tetragonal LiBaMgAlSiN₄(110) (space group P4₂, No. 77) by r2SCAN+rVV10 → surface energy per unit area 1.50 J/m²
tetragonal RbB₅C (space group P4/m, No. 83) by r2SCAN+rVV10 → E_form -0.12 eV atom⁻¹
rhombohedral RbSbO₃ (space group R3̄, No. 148) by PBE0 → average volume per atom 16.7 Å^3/atom
trigonal SrSi₄O₉ (space group P321, No. 150) by HSE06 hybrid DFT → calculated smallest valence-to-conduction band separation at the same k-point 6.62 eV, calculated energy gap including spin-orbit interaction 6.62 eV
AlTi8Sn7F48 (space group P4/mmm) by HSE06 hybrid DFT → calculated energy gap including spin-orbit interaction 1.47 eV
monoclinic silver metaborate (space group Cc, No. 9) by r2SCAN meta-GGA → electron effective mass for density of states calculations 0.88 m0, hole density-of-states effective mass 1.77 m0, closest approach in energy of the next band to the lowest conduction band in the vicinity of the CBM 2.40 eV, lightest principal electron mass 0.65 m0, electron effective mass in the heaviest direction 1.30 m0, splitting between the spin-up and spin-down conduction band minima 0.00 eV
monoclinic Ag₄Au₂Ga₃Al₃O₁₂ (space group C2/m, No. 12) by HSE06 hybrid DFT → average volume per atom 11.6 Å^3/atom
triclinic Zr₁₅SbO₇N₁₇ (space group P1, No. 1) by r2SCAN meta-GGA → modulus of elasticity in shear 99 GPa, modulus of elasticity 257 GPa
tetragonal MgCdZn₂Te₄ (space group I4̄, No. 82), Sb_Te by the study of a defect (r2SCAN+rVV10, along one configuration coordinate) → room-temperature spectral width of the acceptor emission 0.26 eV, total Huang-Rhys (HR) factor of the defect centre 11.5
monoclinic TlGa(SO₄)₂F₂ (space group P2₁/c, No. 14) by r2SCAN+rVV10 → electron effective mass m* 1.14 m0
cubic cuprous oxide (space group Pn3̄m, No. 224) by HSE06 hybrid DFT → total magnetic moment per atom 0.00 μ_B/atom
orthorhombic Hf₂Ru₅Ga₂ (space group Cmcm, No. 63) by r2SCAN meta-GGA (remark: the magnetic order is undecided) → total magnetic moment per atom 0.06 μ_B/atom
hexagonal CsSc₁₆Te₂₀ (space group P6̄m2, No. 187) by DFT (PBEsol) → total magnetic moment per atom 0.00 μ_B/atom
monoclinic Ag₈Hg₃RhSn₄Te₈Se₈ (space group C2, No. 5) by r2SCAN+rVV10 → bulk elastic modulus 46 GPa
hexagonal SrAu₅ (space group P6/mmm, No. 191) by r2SCAN meta-GGA → modulus of elasticity in shear 26 GPa, modulus of elasticity 71 GPa
LiGeS2 (space group Pbam) by HSE06 hybrid DFT → total magnetic moment per atom 0.00 μ_B/atom
tetragonal BaLa₅ZnS₅ (space group P4/nmm, No. 129) by r2SCAN meta-GGA → E_form -2.03 eV atom⁻¹
tetragonal CsNb₂Ge₂As₂ (space group I4/mmm, No. 139) by r2SCAN+rVV10 → E_form -0.50 eV atom⁻¹
rhombohedral Pt₇Ag₈Sn (space group R3̄m, No. 166) by r2SCAN meta-GGA → E_form -0.12 eV atom⁻¹
6H-silicon carbide(202̄3) by r2SCAN meta-GGA (remark: may be polar) → surface energy per unit area 3.57 J/m² [measured: SiC (hexagonal, P63mc): mean surface energy = 3 J/m²]
cubic distrontium germanide(110) (space group Fm3̄m, No. 225) by r2SCAN meta-GGA → surface energy per unit area 0.59 J/m²
triclinic AgC₁₂As₄N₁₂F₃₁ (space group P1, No. 1) by HSE06+D3 → calculated energy gap 3.87 eV
Bi24V2O41 (space group P222) by HSE06 hybrid DFT → calculated energy gap 2.80 eV
Nb9C6Sb2 (space group Cm) by r2SCAN meta-GGA → crystal density 7.72 g/cm3, E_coh per atom 6.90 eV atom⁻¹, Fermi-level density of states 0.449 per eV per atom
orthorhombic Al₄O₂(BO₄)(BO₃) (space group Cmc2₁, No. 36) by r2SCAN meta-GGA → total magnetic moment per atom 0.00 μ_B/atom
cubic LiBa₄Lu₃H₆O₆ (space group Im3̄m, No. 229) by r2SCAN+U ΔSCF, scaled to measurement → estimated lowest 4f→5d absorption energy of Ce³⁺ 2.09 eV
orthorhombic MnIrB(111) (space group Cmcm, No. 63) by r2SCAN meta-GGA → surface energy per unit area 1.99 J/m²
rhombohedral HfZr₂WC₄(011̄8) (space group R3̄m, No. 166) by r2SCAN meta-GGA → surface energy per unit area 1.55 J/m²
Hf3Ge2As4 (space group Pnma) by r2SCAN+rVV10 → crystal density 9.84 g/cm3, ΔE vs. competing phases 29 meV per atom, E_coh per atom 5.28 eV atom⁻¹, Fermi-level density of states 0.26 per eV per atom
orthorhombic LaCu₃Al₂ (space group Cmmm, No. 65) by RPA on RPBE's orbitals, for r2SCAN's lowest face → RPA surface energy 1.48 J/m²
cubic Cu₆TaO₈Cl(111) (space group Fm3̄m, No. 225) by r2SCAN+U+rVV10 (remark: may be polar) → surface energy per unit area 1.04 J/m²
monoclinic Mn₃Pd₆Bi(001) (space group C2/m, No. 12) by r2SCAN meta-GGA → r2SCAN E_ads(H₂S, molecular) -0.20 eV